We ran HSE06 on r²SCAN geometries on antimony-doped Si₃Ge (P-4m2) containing 3.8×10²⁰ cm⁻³ of substitutional Sb_Ge (3.12% of that sublattice) (ordered alloy, neutral dopants in a periodic supercell, undoped r2SCAN lattice parameters, without SOC) (remark: this method missed its lab check) and found that its optical effective mass of the undoped host in the rigid-band approximation at the same electron concentration is 0.422 mₑ and its unscreened ħω_p (undoped host, rigid bands, same electron concentration) is 1.11 eV.
When Ge-site-doped SiGe (F-43m) with 3.7×10²⁰ B atoms per cm³ (1.56% of that sublattice) (ordered alloy, neutral dopants in a periodic supercell, undoped r2SCAN lattice parameters, without SOC) is calculated with TASK on r²SCAN geometries (remark: the same calculation in HSE06 missed its lab check), the m_opt (pristine host, rigid-band model, equal hole density) is 0.273 mₑ and the bare plasma energy for the same number of holes in the rigid bands of the undoped host is 1.36 eV.
When 2H-stacked WS₂ (P63/mmc) in which phosphorus substitutes for 1.56% of the sulfur atoms (impurity density 5.7×10²⁰ cm⁻³) (ordered uncharged dopants in a bulk layered crystal, r2SCAN+rVV10-optimized lattice of the undoped material, spin-orbit effects ignored) is calculated with r²SCAN on r²SCAN+rVV10 geometries (remark: the same calculation in HSE06 missed its lab check), the m_opt (pristine host, rigid-band model, equal hole density) is 0.765 mₑ and the bare plasma energy for the same number of holes in the rigid bands of the undoped host is 1.02 eV.
We ran HSE06 on r²SCAN geometries on 3C-SiC (space group F-43m) doped with 1.8×10²¹ cm⁻³ Te occupying 3.7% of the Si sites (ordered doping, neutral -43m-symmetry centers, lattice parameters constrained to undoped r2SCAN values, excluding spin-orbit coupling) (remark: this method missed its lab check; another form is close in energy, and other methods may prefer it) and found that its optical effective mass of the undoped host in the rigid-band approximation at the same electron concentration is 0.413 mₑ and its unscreened ħω_p (undoped host, rigid bands, same electron concentration) is 3.46 eV.
When 2H-MoTe₂ (space group P63/mmc) doped with 1.6×10²¹ cm⁻³ niobium occupying 12.5% of the molybdenum sites (ordered uncharged dopants in a bulk layered crystal, r2SCAN+rVV10-optimized lattice of the undoped material, spin-orbit effects ignored) is calculated with r²SCAN on r²SCAN+rVV10 geometries (remark: the same calculation in HSE06 missed its lab check; the sampled k-points may miss some valleys), the optical effective mass for the same hole doping modelled by a uniform neutralising background instead of dopants is 1.44 mₑ and the unscreened plasmon energy of the undoped host at matched hole density in a homogeneous neutralizing background is 1.25 eV.
When 2H-MoTe₂ (space group P63/mmc) doped with 1.6×10²¹ cm⁻³ tantalum occupying 12.5% of the molybdenum sites (ordered uncharged dopants in a bulk layered crystal, r2SCAN+rVV10-optimized lattice of the undoped material, spin-orbit effects ignored) is calculated with LAK on r²SCAN+rVV10 geometries (remark: the same calculation in HSE06 missed its lab check; the sampled k-points may miss some valleys), the optical effective mass for the same hole doping modelled by a uniform neutralising background instead of dopants is 1.41 mₑ and the unscreened plasmon energy of the undoped host at matched hole density in a homogeneous neutralizing background is 1.26 eV.
When 2H-MoSe₂ (space group P63/mmc) doped with 2.0×10²¹ cm⁻³ arsenic occupying 6.25% of the selenium sites (ordered uncharged dopants in a bulk layered crystal, r2SCAN+rVV10-optimized lattice of the undoped material, spin-orbit effects ignored) is calculated with LAK on r²SCAN+rVV10 geometries (remark: the same calculation in HSE06 missed its lab check), the m_opt (pristine host, rigid-band model, equal hole density) is 1.05 mₑ and the bare plasma energy for the same number of holes in the rigid bands of the undoped host is 1.63 eV.
We ran HSE06 on r²SCAN+rVV10 geometries on 2H-WS₂ (space group P63/mmc) doped with 2.3×10²¹ cm⁻³ phosphorus occupying 6.25% of the sulfur sites (ordered uncharged dopants in a bulk layered crystal, r2SCAN+rVV10-optimized lattice of the undoped material, spin-orbit effects ignored) (remark: this method missed its lab check) and found that its m_opt (pristine host, rigid-band model, equal hole density) is 0.779 mₑ and its bare plasma energy for the same number of holes in the rigid bands of the undoped host is 2.02 eV.
We ran LAK on r²SCAN+rVV10 geometries on 2H-WS2 (P63/mmc) with Ta on 12.5% of the W sites (2.3×10²¹ cm⁻³) (bulk layered crystal, periodic array of neutral dopants, at the undoped r2SCAN+rVV10 lattice, no spin-orbit coupling) (remark: the same calculation in HSE06 missed its lab check) and found that its m_opt (pristine host, rigid-band model, equal hole density) is 0.848 mₑ and its bare plasma energy for the same number of holes in the rigid bands of the undoped host is 1.93 eV.
When 3C-SiC (space group F-43m) doped with 1.5×10²¹ cm⁻³ As occupying 3.12% of the C sites (periodically doped with neutral impurities, r2SCAN cell parameters from before doping, excluding SOC) is calculated with LAK on r²SCAN geometries (remark: the same calculation in HSE06 missed its lab check), the optical effective mass of the undoped host in the rigid-band approximation at the same electron concentration is 0.379 mₑ and the unscreened ħω_p (undoped host, rigid bands, same electron concentration) is 2.34 eV.
We ran HSE06 on r²SCAN geometries on bulk Si (Fd-3m) containing B_Si defects at a site fraction of 1.56% (7.7×10²⁰ cm⁻³) (periodically doped with neutral impurities, r2SCAN cell parameters from before doping, excluding SOC) (remark: this method missed its lab check) and found that its m_opt (pristine host, rigid-band model, equal hole density) is 0.370 mₑ and its bare plasma energy for the same number of holes in the rigid bands of the undoped host is 1.70 eV.
When 2H-MoS2 (P63/mmc) with Re on 12.5% of the Mo sites (2.3×10²¹ cm⁻³) (bulk layered crystal, periodic array of neutral dopants, at the undoped r2SCAN+rVV10 lattice, no spin-orbit coupling) is calculated with TASK on r²SCAN+rVV10 geometries (remark: the same calculation in HSE06 missed its lab check), the optical effective mass of the undoped host in the rigid-band approximation at the same electron concentration is 0.873 mₑ and the unscreened ħω_p (undoped host, rigid bands, same electron concentration) is 1.91 eV.
We ran r²SCAN on r²SCAN+rVV10 geometries on 2H-stacked WSe₂ (P63/mmc) in which niobium substitutes for 3.12% of the tungsten atoms (impurity density 5.0×10²⁰ cm⁻³) (ordered uncharged dopants in a bulk layered crystal, r2SCAN+rVV10-optimized lattice of the undoped material, spin-orbit effects ignored) (remark: the same calculation in HSE06 missed its lab check; the sampled k-points may miss some valleys) and found that its optical effective mass for the same hole doping modelled by a uniform neutralising background instead of dopants is 0.889 mₑ and its unscreened plasmon energy of the undoped host at matched hole density in a homogeneous neutralizing background is 0.884 eV.
When 4H-SiC (P63mc) with N on 2.78% of the C sites (1.3×10²¹ cm⁻³) (periodic array of neutral dopants, site beside 4 Si (hexagonal), at the undoped r2SCAN lattice, site symmetry 3m, no spin-orbit coupling) is calculated with TASK on r²SCAN geometries (remark: the same calculation in HSE06 missed its lab check; another form is close in energy, and other methods may prefer it), the optical effective mass of the undoped host in the rigid-band approximation at the same electron concentration is 0.428 mₑ and the unscreened ħω_p (undoped host, rigid bands, same electron concentration) is 2.08 eV.
We ran LAK on r²SCAN geometries on B-substituted 4H-SiC (P63mc, 2.78% of Si atoms replaced, dopant density 1.3×10²¹ cm⁻³) (neutral dopant in a periodic supercell, hexagonal site with 4 C neighbors, undoped r2SCAN lattice parameters, 3m site symmetry, without SOC) (remark: the same calculation in HSE06 missed its lab check; another form is close in energy, and other methods may prefer it) and found that its m_opt (pristine host, rigid-band model, equal hole density) is 1.06 mₑ and its bare plasma energy for the same number of holes in the rigid bands of the undoped host is 1.32 eV.
When SiGe (F-43m) with Sb on 6.25% of the Si sites (1.5×10²¹ cm⁻³) (ordered alloy, periodic array of neutral dopants, at the undoped r2SCAN lattice, no spin-orbit coupling) is calculated with LAK on r²SCAN geometries (remark: the same calculation in HSE06 missed its lab check; the sampled k-points may miss some valleys), the optical effective mass m*_opt of the dopant-free host with as many extra electrons and a uniform neutralizing background is 0.406 mₑ and the unscreened ħω_p (undoped host, same electron count, jellium background) is 2.23 eV.
When Ge-site-doped SiGe (F-43m) with 3.7×10²⁰ In atoms per cm³ (1.56% of that sublattice) (ordered alloy, neutral dopants in a periodic supercell, undoped r2SCAN lattice parameters, without SOC) is calculated with LAK on r²SCAN geometries (remark: the same calculation in HSE06 missed its lab check), the m_opt (pristine host, rigid-band model, equal hole density) is 0.314 mₑ and the bare plasma energy for the same number of holes in the rigid bands of the undoped host is 1.27 eV.
We ran HSE06 on r²SCAN geometries on 3C-SiC (F-43m) with Ga on 6.25% of the Si sites (3.0×10²¹ cm⁻³) (periodic array of neutral dopants, at the undoped r2SCAN lattice, no spin-orbit coupling) (remark: this method missed its lab check) and found that its m_opt (pristine host, rigid-band model, equal hole density) is 0.707 mₑ and its bare plasma energy for the same number of holes in the rigid bands of the undoped host is 2.43 eV.
When Si3Ge (P-4m2) with As on 4.17% of the Si sites (1.5×10²¹ cm⁻³) (ordered alloy, periodic array of neutral dopants, site beside 2 Si and 2 Ge, at the undoped r2SCAN lattice, site symmetry mm2, no spin-orbit coupling) is calculated with HSE06 on r²SCAN geometries (remark: this method missed its lab check; another form is close in energy, and other methods may prefer it; the sampled k-points may miss some valleys), the optical effective mass m*_opt of the dopant-free host with as many extra electrons and a uniform neutralizing background is 0.438 mₑ and the unscreened ħω_p (undoped host, same electron count, jellium background) is 2.18 eV.
We ran HSE06 on r²SCAN geometries on Si3Ge (P-4m2) with Al on 3.12% of the Ge sites (3.8×10²⁰ cm⁻³) (ordered alloy, periodic array of neutral dopants, at the undoped r2SCAN lattice, no spin-orbit coupling) (remark: this method missed its lab check) and found that its m_opt (pristine host, rigid-band model, equal hole density) is 0.331 mₑ and its bare plasma energy for the same number of holes in the rigid bands of the undoped host is 1.25 eV.
When Bi-doped Si (Fd-3m, 3.12 at.% substitutional Bi, 1.5×10²¹ cm⁻³) (periodically doped with neutral impurities, r2SCAN cell parameters from before doping, excluding SOC) is calculated with LAK on r²SCAN geometries (remark: the same calculation in HSE06 missed its lab check), the optical effective mass of the undoped host in the rigid-band approximation at the same electron concentration is 0.388 mₑ and the unscreened ħω_p (undoped host, rigid bands, same electron concentration) is 2.35 eV.
When diamond (Fd-3m structure) in which boron substitutes for 1.56% of the carbon atoms (2.8×10²¹ impurities per cubic centimeter) (periodically doped with neutral impurities, r2SCAN cell parameters from before doping, excluding SOC) is calculated with TASK on r²SCAN geometries (remark: the same calculation in HSE06 missed its lab check), the m_opt (pristine host, rigid-band model, equal hole density) is 0.465 mₑ and the bare plasma energy for the same number of holes in the rigid bands of the undoped host is 2.87 eV.
When 3C-SiC (F-43m) with Al on 1.56% of the Si sites (7.6×10²⁰ cm⁻³) (periodic array of neutral dopants, at the undoped r2SCAN lattice, no spin-orbit coupling) is calculated with DFT-r2SCAN (remark: the same calculation in HSE06 missed its lab check), the m_opt (pristine host, rigid-band model, equal hole density) is 0.688 mₑ and the bare plasma energy for the same number of holes in the rigid bands of the undoped host is 1.23 eV.
We ran HSE06 on r²SCAN geometries on 4H-SiC (P63mc) with As on 2.08% of the C sites (1.0×10²¹ cm⁻³) (periodic array of neutral dopants, site beside 4 Si (hexagonal), at the undoped r2SCAN lattice, site symmetry 3m, no spin-orbit coupling) (remark: this method missed its lab check; another form is close in energy, and other methods may prefer it) and found that its optical effective mass of the undoped host in the rigid-band approximation at the same electron concentration is 0.421 mₑ and its unscreened ħω_p (undoped host, rigid bands, same electron concentration) is 1.82 eV.
We ran DFT-r2SCAN on aluminum-doped Si₃Ge (P-4m2) containing 3.8×10²⁰ cm⁻³ of substitutional Al_Si (1.04% of that sublattice) (ordered alloy, periodic array of neutral dopants, site beside 2 Si and 2 Ge, at the undoped r2SCAN lattice, site symmetry mm2, no spin-orbit coupling) (remark: the same calculation in HSE06 missed its lab check; another form is close in energy, and other methods may prefer it) and found that its m_opt (pristine host, rigid-band model, equal hole density) is 0.324 mₑ and its bare plasma energy for the same number of holes in the rigid bands of the undoped host is 1.27 eV.
When Ga-substituted 4H-SiC (P63mc, 2.78% of Si atoms replaced, dopant density 1.3×10²¹ cm⁻³) (neutral dopant in a periodic supercell, hexagonal site with 4 C neighbors, undoped r2SCAN lattice parameters, 3m site symmetry, without SOC) is calculated with HSE06 on r²SCAN geometries (remark: this method missed its lab check; another form is close in energy, and other methods may prefer it), the m_opt (pristine host, rigid-band model, equal hole density) is 1.03 mₑ and the bare plasma energy for the same number of holes in the rigid bands of the undoped host is 1.34 eV.
We ran HSE06 on r²SCAN geometries on Al-doped Si (Fd-3m, 3.12 at.% substitutional Al, 1.5×10²¹ cm⁻³) (periodically doped with neutral impurities, r2SCAN cell parameters from before doping, excluding SOC) (remark: this method missed its lab check) and found that its m_opt (pristine host, rigid-band model, equal hole density) is 0.394 mₑ and its bare plasma energy for the same number of holes in the rigid bands of the undoped host is 2.33 eV.
When 3C-SiC:Al (F-43m, 0.926% of Si sites, [Al] = 4.5×10²⁰ cm⁻³) (periodically doped with neutral impurities, r2SCAN cell parameters from before doping, excluding SOC) is calculated with DFT-r2SCAN (remark: the same calculation in HSE06 missed its lab check), the m_opt (pristine host, rigid-band model, equal hole density) is 0.682 mₑ and the bare plasma energy for the same number of holes in the rigid bands of the undoped host is 0.951 eV.
We ran LAK on r²SCAN+rVV10 geometries on 2H-stacked MoSe₂ (P63/mmc) in which niobium substitutes for 4.17% of the molybdenum atoms (impurity density 6.7×10²⁰ cm⁻³) (ordered uncharged dopants in a bulk layered crystal, r2SCAN+rVV10-optimized lattice of the undoped material, spin-orbit effects ignored) (remark: the same calculation in HSE06 missed its lab check) and found that its m_opt (pristine host, rigid-band model, equal hole density) is 0.992 mₑ and its bare plasma energy for the same number of holes in the rigid bands of the undoped host is 0.967 eV.
When In-substituted 4H-SiC (P63mc, 2.08% of Si atoms replaced, dopant density 1.0×10²¹ cm⁻³) (neutral dopant in a periodic supercell, hexagonal site with 4 C neighbors, undoped r2SCAN lattice parameters, 3m site symmetry, without SOC) is calculated with LAK on r²SCAN geometries (remark: the same calculation in HSE06 missed its lab check; another form is close in energy, and other methods may prefer it), the m_opt (pristine host, rigid-band model, equal hole density) is 1.07 mₑ and the bare plasma energy for the same number of holes in the rigid bands of the undoped host is 1.14 eV.
When 3C-SiC (F-43m) with N on 6.25% of the C sites (3.0×10²¹ cm⁻³) (periodic array of neutral dopants, at the undoped r2SCAN lattice, no spin-orbit coupling) is calculated with HSE06 on r²SCAN geometries (remark: this method missed its lab check), the optical effective mass of the undoped host in the rigid-band approximation at the same electron concentration is 0.402 mₑ and the unscreened ħω_p (undoped host, rigid bands, same electron concentration) is 3.22 eV.
When 2H-WS₂ (space group P63/mmc) doped with 2.3×10²¹ cm⁻³ chlorine occupying 6.25% of the sulfur sites (ordered uncharged dopants in a bulk layered crystal, r2SCAN+rVV10-optimized lattice of the undoped material, spin-orbit effects ignored) is calculated with r²SCAN on r²SCAN+rVV10 geometries (remark: the same calculation in HSE06 missed its lab check), the optical effective mass of the undoped host in the rigid-band approximation at the same electron concentration is 0.644 mₑ and the unscreened ħω_p (undoped host, rigid bands, same electron concentration) is 2.22 eV.